| Compound | Case | Method | Remark | Result |
|---|---|---|---|---|
| aminated (001) facet of monoclinic HfO$_2$ with bridge sites occupied by NH$_2$ at 3.8 groups/nm² and OH at 3.8 groups/nm² | MoO2Cl2 adsorbed on a full inhibitor layer of aniline (bound by aniline + NH2* → C6H6N* + NH3; 3.8 per nm²), less one molecule per cell,, 1.06 nm² periodic slab model | transition-state theory on rev-vdW-DF2//r²SCAN+rVV10 | not checked against measurements; the slab has a lower form; with estimated vibrations | Arrhenius activation energy of molecular desorption at 400 °C 1.12 eV; log10 of the molecular desorption rate constant in s⁻¹ at 250 °C 7.8; log10 of the molecular desorption rate constant in s⁻¹ at 400 °C 10.2; log10 of the molecular desorption rate constant in s⁻¹ at 550 °C 11.7 |
| a-SiO$_2$ with a surface OH coverage of 4.1 per nm² | bis(ethylcyclopentadienyl)ruthenium adsorbed on a full inhibitor layer of phenylphosphonic acid (bound by PhPO3H2 + OH* → PC6H6O3* + H2O; 3.4 per nm²), 1.45 nm² periodic slab model | transition-state theory on HSE06-D3(BJ)//r²SCAN+rVV10 | not checked against measurements; one patch of a glass that a learned potential made; the slab has a lower form; with estimated vibrations | Arrhenius activation energy of molecular desorption at 250 °C 0.64 eV; log10 of the molecular desorption rate constant in s⁻¹ at 150 °C 10.6; log10 of the molecular desorption rate constant in s⁻¹ at 250 °C 12.1; log10 of the molecular desorption rate constant in s⁻¹ at 350 °C 13.0 |
| pristine TiN(100) | tricarbonyl(1,3-cyclohexadiene)ruthenium adsorbed on a full inhibitor layer of 3-hexyne (bound by hexyne → C6H9* + ½ H2; 2.8 per nm²), less one molecule per cell,, 1.78 nm² periodic slab model | transition-state theory on rev-vdW-DF2//r²SCAN+rVV10 | not checked against measurements; with estimated vibrations | Arrhenius activation energy of molecular desorption at 250 °C 0.74 eV; log10 of the molecular desorption rate constant in s⁻¹ at 150 °C 11.0; log10 of the molecular desorption rate constant in s⁻¹ at 250 °C 12.7 |